Calculated properties

the gas-phase dissociative electron attachment e⁻ + MgS → Mg + S⁻ | PBE0-D3(BJ)//ωB97X-D3(BJ) (remark: not checked against measurements) | thermochemical threshold energy at 0 K: 0.02 eV
the gas-phase dissociative ionization e⁻ + Si(GeH3)(OMe)3 → Si(OMe)3 + GeH3⁺ + 2 e⁻ | PBE0-D3(BJ)//ωB97X-D3(BJ) (remark: not checked against measurements) | thermochemical threshold energy at 0 K: 11.23 eV
gas-phase ion-pair formation e⁻ + Ru(EtCp)Et(CO)2 → Ru(EtCp)Et(CO)⁻ (rearranged) + CO⁺ + e⁻ | r²SCAN-D4//ωB97X-D3(BJ) (remark: not checked against measurements) | thermochemical threshold energy at 0 K: 14.84 eV
the gas-phase ion-pair formation e⁻ + AsCl2(NHtBu) → AsCl(NHtBu)⁺ + Cl⁻ + e⁻ | PBE0-D3(BJ)//ωB97X-D3(BJ) (remark: not checked against measurements) | thermochemical threshold energy at 0 K: 6.57 eV
the gas-phase dissociative ionization e⁻ + MoCpCl → MoCl + Cp⁺ + 2 e⁻ | PBE0-D3(BJ)//ωB97X-D3(BJ) (remark: not checked against measurements) | thermochemical threshold energy at 0 K: 11.98 eV
the gas-phase dissociative ionization e⁻ + Sc(SiMe3)Cl2 → Sc(SiMe3)Cl + Cl⁺ + 2 e⁻ | B2GP-PLYP-D3(BJ)//ωB97X-D3(BJ) (remark: not checked against measurements) | thermochemical threshold energy at 0 K: 18.21 eV
dissociation of an isolated SiFCl2 molecule into SiFCl and Cl⁻ upon capture of a free electron | B2GP-PLYP-D3(BJ)//ωB97X-D3(BJ) (remark: not checked against measurements) | thermochemical threshold energy at 0 K: -0.76 eV
reaction Ru(CO)5(g) + e⁻ → Ru(CO)4⁻(g) + CO(g) | PBE0-D3(BJ)//ωB97X-D3(BJ) (remark: not checked against measurements) | thermochemical threshold energy at 0 K: -0.49 eV
gas-phase dissociative electron attachment e⁻ + SiMe2F(NHSiMe3) → SiMeF(NHSiMe3)⁻ + CH3 | PBE0-D3(BJ)//ωB97X-D3(BJ) (remark: not checked against measurements) | thermochemical threshold energy at 0 K: 2.73 eV
gas-phase ion-pair formation e⁻ + SiMe(NH2)3 → Si(NH2)3⁺ + CH3⁻ + e⁻ | PBE0-D3(BJ)//ωB97X-D3(BJ) (remark: not checked against measurements) | thermochemical threshold energy at 0 K: 9.35 eV
gas-phase dissociative ionization e⁻ + Si(OMe)2(OEt) → Si(OMe)2⁺ + OEt + 2 e⁻ | r²SCAN-D4//ωB97X-D3(BJ) (remark: not checked against measurements; a structure keeps a stray imaginary mode) | thermochemical threshold energy at 0 K: 11.14 eV
gas-phase dissociative electron attachment e⁻ + La(iPrCp)3 → La(iPrCp)2 + iPrCp⁻ | r²SCAN-D4//ωB97X-D3(BJ) (remark: not checked against measurements) | thermochemical threshold energy at 0 K: 2.38 eV